## Li10N3Br (P-6m2, #187), neutral Xe interstitial, 28-atom supercell
sX-LDA results
calculated widest gap near the Fermi level: 2.147 eV
calculated gap between filled and empty levels: 2.147 eV

## Ga2Al2TeSe3 (P3m1)
rev-vdW-DF2 results
calculated widest gap near the Fermi level: 0.702 eV
calculated gap between filled and empty levels: 0.702 eV